Computed values

r2SCAN+rVV10 on rescaled rev-vdW-DF2 geometries predicts that a single C-for-Ru substitution 1.3 Å under the terminating Al plane of RuAl(100) (C displaced from the lattice site after relaxation) (remark: the same calculation in rev-vdW-DF2 missed its lab check on pure metals) has a substitution energy (C taken from gaseous CH4 minus 2 H2, Ru returned to solid Ru) of 4.34 eV and a segregation energy (from the like site 4.3 Å deep, negative if this site is favored) of 0.12 eV.
rev-vdW-DF2 predicts that Ni substituting for one Si atom at a depth of 6.1 Å in Si-terminated CoSi$_2$(111) (remark: this method missed its lab check on pure metals; the thin clean slab is slightly more stable with its upper planes slid) has a substitution energy (Ni taken from ferromagnetic solid Ni, Si returned to solid Si) of 0.66 eV.
RPBE on rescaled rev-vdW-DF2 geometries gives W substituting for one Al atom in the top layer of Al/Ir-terminated IrAl(110) (remark: the same calculation in rev-vdW-DF2 missed its lab check on pure metals) a substitution energy (W taken from solid W, Al returned to solid Al) of 2.28 eV and a segregation energy (from the like site 4.4 Å deep, negative if this site is favored) of -0.87 eV.
r2SCAN+rVV10 on rescaled rev-vdW-DF2 geometries predicts that Mg_Pd in the outermost atomic layer of Pd(111) (remark: the same calculation in rev-vdW-DF2 missed its lab check on pure metals) has a substitution energy (Mg taken from solid Mg, Pd returned to solid Pd) of -2.19 eV and a segregation energy (from the like site 4.5 Å deep, negative if this site is favored) of -0.02 eV.
BEEF-vdW on rescaled rev-vdW-DF2 geometries gives Ti substituting for one Al atom in the top layer of Al/Co-terminated CoAl(110) (remark: the same calculation in rev-vdW-DF2 missed its lab check on pure metals) a substitution energy (Ti taken from solid Ti, Al returned to solid Al) of 0.09 eV and a segregation energy (from the like site 4.1 Å deep, negative if this site is favored) of 0.06 eV.
RPBE on rescaled rev-vdW-DF2 geometries gives As substituting for one Si atom at a depth of 1.9 Å in Si-terminated NbSi$_2$(10-12) (remark: the same calculation in rev-vdW-DF2 missed its lab check on pure metals) a substitution energy (As taken from gaseous AsH3 minus 3/2 H2, Si returned to solid Si) of -0.10 eV and a segregation energy (from the like site 4.1 Å deep, negative if this site is favored) of -0.09 eV.
rev-vdW-DF2 gives W in place of one Ti atom 0.2 Å below the TiN(100) surface (remark: this method missed its lab check on pure metals) a substitution energy (W taken from solid W, Ti returned to solid Ti) of 3.34 eV and a segregation energy (from the like site 4.2 Å deep, negative if this site is favored) of -0.22 eV.
PBEsol on r2SCAN geometries gives substitutional Sn on the Ta site in amorphous Ta$_{50}$Si$_{20}$N$_{30}$ (average over sites) (remark: not checked against measurements; a learned potential made the glass) a substitution energy (against bulk Sn and bulk Ta) of 2.55 eV.
rev-vdW-DF2 predicts that a single Ti-for-Ta substitution 0.8 Å under the terminating Si plane of TaSi$_2$(10-12) (remark: this method missed its lab check on pure metals) has a substitution energy (Ti taken from solid Ti, Ta returned to solid Ta) of -0.38 eV and a segregation energy (from the like site 4.2 Å deep, negative if this site is favored) of -0.14 eV.
r2SCAN+rVV10 on rescaled rev-vdW-DF2 geometries gives a substitutional C impurity at a lattice site 2.5 Å beneath the (111) surface of Mo (C displaced from the lattice site after relaxation) (remark: the same calculation in rev-vdW-DF2 missed its lab check on pure metals; metastable, as a structure with a displaced host atom lies over 1 eV lower) a substitution energy (C taken from gaseous CH4 minus 2 H2, Mo returned to solid Mo) of 3.90 eV and a segregation energy (from the like site 5.2 Å deep, negative if this site is favored) of -0.40 eV.
RPBE on rescaled rev-vdW-DF2 geometries gives a substitutional silicon impurity on a host site 2.2 Å below the stepped (211) face of rhodium (remark: the same calculation in rev-vdW-DF2 missed its lab check on pure metals) a substitution energy (Si taken from solid Si, Rh returned to solid Rh) of -1.59 eV and a segregation energy (from the like site 4.5 Å deep, negative if this site is favored) of -0.46 eV.
BEEF-vdW on rescaled rev-vdW-DF2 geometries predicts that one Ru solute atom at a substitutional site 1.7 Å under the FM Ni(100) surface (remark: the same calculation in rev-vdW-DF2 missed its lab check on pure metals) has a substitution energy (Ru taken from solid Ru, Ni returned to ferromagnetic solid Ni) of 0.39 eV and a segregation energy (from the like site 5.2 Å deep, negative if this site is favored) of -0.05 eV.
RPBE on rescaled rev-vdW-DF2 geometries predicts that a substitutional Pt impurity at a lattice site 1.2 Å beneath the (110) surface of Cu (remark: the same calculation in rev-vdW-DF2 missed its lab check on pure metals) has a substitution energy (Pt taken from solid Pt, Cu returned to solid Cu) of -0.66 eV and a segregation energy (from the like site 3.7 Å deep, negative if this site is favored) of -0.03 eV.
RPBE on rescaled rev-vdW-DF2 geometries gives the As_Si defect at a site 4.2 Å beneath the Ru/Si-terminated (110) surface of CsCl-structured RuSi (remark: the same calculation in rev-vdW-DF2 missed its lab check on pure metals) a substitution energy (As taken from gaseous AsH3 minus 3/2 H2, Si returned to solid Si) of 1.10 eV.
RPBE on rescaled rev-vdW-DF2 geometries predicts that Co/Si-terminated CoSi(100) with one Si atom in the outermost plane replaced by Cl (Cl displaced from the lattice site after relaxation) (remark: the same calculation in rev-vdW-DF2 missed its lab check on pure metals; the clean slab may be magnetic) has a substitution energy (Cl taken from gaseous HCl minus ½ H2, Si returned to solid Si) of 0.84 eV.
r2SCAN+rVV10 on rescaled rev-vdW-DF2 geometries predicts that N substituting for one Al atom at a depth of 5.7 Å in Al-terminated NiAl(100) (N displaced from the lattice site after relaxation) (remark: the same calculation in rev-vdW-DF2 missed its lab check on pure metals; the clean slab may be magnetic; run without spin, though it may be magnetic) has a substitution energy (N taken from gaseous NH3 minus 3/2 H2, Al returned to solid Al) of 4.79 eV.
DFT-r2SCAN gives substitutional W on the Hf site in amorphous Hf$_{41}$Si$_{11}$N$_{48}$ (average over sites) (remark: not checked against measurements; a learned potential made the glass) a substitution energy (against bulk W and bulk Hf) of 3.38 eV.
rev-vdW-DF2 gives Ni/Si-terminated NiSi(111) with one Si atom in the outermost plane replaced by W (lattice constants ordered b < a < c) (remark: this method missed its lab check on pure metals; a whole plane shifted sideways, so it may depend on the slab's size) a substitution energy (W taken from solid W, Si returned to solid Si) of 2.89 eV and a segregation energy (from the like site 4.9 Å deep, negative if this site is favored) of -0.10 eV.
r2SCAN+rVV10 on rescaled rev-vdW-DF2 geometries predicts that Zn in place of one Ti atom 1.8 Å below the Si-terminated C54-TiSi2(111) surface (axes a < b < c, Zn relaxes off the site) (remark: the same calculation in rev-vdW-DF2 missed its lab check on pure metals; the clean surface is partly reconstructed) has a substitution energy (Zn taken from solid Zn, Ti returned to solid Ti) of 2.68 eV and a segregation energy (from the like site 4.7 Å deep, negative if this site is favored) of -0.95 eV.
BEEF-vdW on rescaled rev-vdW-DF2 geometries gives F in place of one Si atom in the top plane of the Si-terminated PtSi(011) surface (axes b < a < c, F relaxes off the site) (remark: the same calculation in rev-vdW-DF2 missed its lab check on pure metals; metastable, as the impurity lies over 1 eV lower away from the site) a substitution energy (F taken from gaseous HF minus ½ H2, Si returned to solid Si) of 0.72 eV and a segregation energy (from the like site 5.1 Å deep, negative if this site is favored) of -1.41 eV.
rev-vdW-DF2 gives one Sb solute atom at a top-plane substitutional site of the Ir(211) stepped surface (remark: this method missed its lab check on pure metals) a substitution energy (Sb taken from gaseous SbH3 minus 3/2 H2, Ir returned to solid Ir) of -3.85 eV and a segregation energy (from the like site 4.6 Å deep, negative if this site is favored) of -3.82 eV.
RPBE on rescaled rev-vdW-DF2 geometries predicts that a substitutional boron impurity on a host site 2.3 Å below the stepped (10-15) face of ruthenium (remark: the same calculation in rev-vdW-DF2 missed its lab check on pure metals) has a substitution energy (B taken from gaseous BH3 minus 3/2 H2, Ru returned to solid Ru) of 0.28 eV and a segregation energy (from the like site 3.9 Å deep, negative if this site is favored) of -0.78 eV.
BEEF-vdW on rescaled rev-vdW-DF2 geometries gives the Al-terminated θ-CuAl$_2$(001) slab with one Ta-for-Al substitution in its top atomic layer (remark: the same calculation in rev-vdW-DF2 missed its lab check on pure metals) a substitution energy (Ta taken from solid Ta, Al returned to solid Al) of 1.07 eV and a segregation energy (from the like site 4.7 Å deep, negative if this site is favored) of 0.66 eV.
BEEF-vdW on rescaled rev-vdW-DF2 geometries predicts that Pt substituting for one Mo atom at a depth of 3.1 Å in Si-terminated tetragonal MoSi$_2$(112) (remark: the same calculation in rev-vdW-DF2 missed its lab check on pure metals) has a substitution energy (Pt taken from solid Pt, Mo returned to solid Mo) of 1.04 eV and a segregation energy (from the like site 5.0 Å deep, negative if this site is favored) of -0.39 eV.
r2SCAN+rVV10 on rescaled rev-vdW-DF2 geometries predicts that a substitutional Pt impurity at a lattice site 4.6 Å beneath the (100) surface of W (remark: the same calculation in rev-vdW-DF2 missed its lab check on pure metals) has a substitution energy (Pt taken from solid Pt, W returned to solid W) of 0.84 eV.
PBEsol on r2SCAN geometries gives substitutional Rh on the Ni site in amorphous Ni$_{55}$W$_{45}$ (average over sites) (remark: not checked against measurements; a learned potential made the glass) a substitution energy (against bulk Rh and bulk Ni) of 0.01 eV.
RPBE on r2SCAN geometries predicts that Ir on Zr's site in amorphous ZrB2 (mean over sites) (remark: not checked against measurements; a learned potential made the glass) has a substitution energy (against bulk Ir and bulk Zr) of 1.43 eV.
rev-vdW-DF2 gives a single Mg-for-Ti substitution 4.0 Å under the terminating Al plane of Al$_3$Ti(110) (remark: this method missed its lab check on pure metals) a substitution energy (Mg taken from solid Mg, Ti returned to solid Ti) of 1.49 eV.
r2SCAN+rVV10 on rescaled rev-vdW-DF2 geometries gives Co_Ta in the outermost atomic layer of Ta(110) (remark: the same calculation in rev-vdW-DF2 missed its lab check on pure metals; a lower magnetic state may have been missed) a substitution energy (Co taken from ferromagnetic solid Co, Ta returned to solid Ta) of 0.01 eV.
RPBE on rescaled rev-vdW-DF2 geometries predicts that one Mo atom replacing one Si atom 4.4 Å under the Si-terminated (112) face of WSi$_2$ in its tetragonal form (remark: the same calculation in rev-vdW-DF2 missed its lab check on pure metals) has a substitution energy (Mo taken from solid Mo, Si returned to solid Si) of 2.00 eV.
rev-vdW-DF2 predicts that Sn substituting for one Si atom at a depth of 1.4 Å in Si-terminated RhSi(011) (MnP structure) (unit cell with b < a < c, Sn leaves the site during geometry optimization) (remark: this method missed its lab check on pure metals) has a substitution energy (Sn taken from solid α-Sn, Si returned to solid Si) of 1.38 eV and a segregation energy (from the like site 4.2 Å deep, negative if this site is favored) of -0.15 eV.
r2SCAN+rVV10 on rescaled rev-vdW-DF2 geometries predicts that a single C-for-Ni substitution 3.8 Å under the terminating Si plane of NiSi$_2$(111) (C displaced from the lattice site after relaxation) (remark: the same calculation in rev-vdW-DF2 missed its lab check on pure metals; a whole plane shifted sideways, so it may depend on the slab's size) has a substitution energy (C taken from gaseous CH4 minus 2 H2, Ni returned to ferromagnetic solid Ni) of 5.82 eV.